First-principles data

We ran DFT (r2SCAN) on the (101) surface of LuY4Co4Al3 in Pm and found that its γ_surf is 1.13 J m-2. We ran DFT (r2SCAN) on the (8-3-52) facet of Ru₇TaTi₆ in R-3 and found that its γ_surf is 2.93 J m-2. When the (201) facet of La₂O₄ in C2/m is calculated with DFT (r2SCAN), the γ_surf is 0.83 J m-2. When the (210) facet of NbLi₃Se₄ in Pna2₁ is calculated with DFT (r2SCAN), the γ_surf is 0.24 J m-2. We ran DFT (r2SCAN) on the (010) facet of dicalcium ruthenate (Ca₂RuO₄) in Pbca and found that its γ_surf is 1.17 J m-2. We ran r2SCAN+rVV10 on the (101) facet of SnPbK₂IBrCl₄ in P-1 and found that its γ_surf is 0.23 J m-2. We ran r2SCAN+rVV10 on the (001) facet of Y₃NTe₃ in Pnma and found that its γ_surf is 0.45 J m-2. When the (110) facet of Pd₁₆Zr₆Si₇ in Fm-3m is calculated with DFT (r2SCAN), the γ_surf is 1.76 J m-2. We ran DFT (r2SCAN) on the (1-11) facet of MoTaSn₁₅Zr₇O₄₈ in P1 (remark: may be polar) and found that its γ_surf is 1.23 J m-2. We ran DFT (r2SCAN) on the (100) surface of Ta7C8 in Fm-3m and found that its γ_surf is 1.64 J m-2. When the (151) facet of SnAcGe in Cmmm is calculated with DFT (r2SCAN), the γ_surf is 0.64 J m-2. When the (100) surface of MgNi28In8Ga3N8 in Pm (no spin) is calculated with DFT (r2SCAN), the γ_surf is 1.25 J m-2. We ran DFT (r2SCAN) on the (331) facet of AlPdLi₂ in F-43m and found that its γ_surf is 0.97 J m-2. We ran DFT (r2SCAN) on the (112) facet of OsMgB₂ in Pnma and found that its γ_surf is 2.01 J m-2. When the (010) facet of Zn₃La₂Cl₁₂ in C2/c (differently terminated) is calculated with r2SCAN+rVV10, the γ_surf is 0.31 J m-2. We ran DFT (r2SCAN) on the (112) facet of Zr₂Ge₃ in Pmmn and found that its γ_surf is 1.27 J m-2. We ran r2SCAN+rVV10 on the (112) facet of Zn₂CuPt in I4/mmm and found that its γ_surf is 1.54 J m-2. We ran DFT (r2SCAN) on the (111) facet of Hf₆Y₅La₂N₁₅ in Cm and found that its γ_surf is 1.90 J m-2. We ran DFT (r2SCAN) on the (013) facet of Ru₂Si in Pnma and found that its γ_surf is 2.30 J m-2. We ran DFT (r2SCAN) on the (110) facet of AlCd₂LiTe₄ in I-4 and found that its γ_surf is 0.38 J m-2. When the (111) surface of CsSr3Zn3Si20 in P42/mmc is calculated with DFT (r2SCAN), the γ_surf is 0.86 J m-2. We ran DFT (r2SCAN) on the (210) facet of cubic spinel trigermanium tetranitride and found that its γ_surf is 2.18 J m-2. When the (101) facet of CrLaSi₂ in Cmcm is calculated with DFT (r2SCAN), the γ_surf is 1.29 J m-2. When the (201) surface of CeThO4 in P4/mmm is calculated with DFT-PBEsol, the γ_surf is 1.05 J m-2.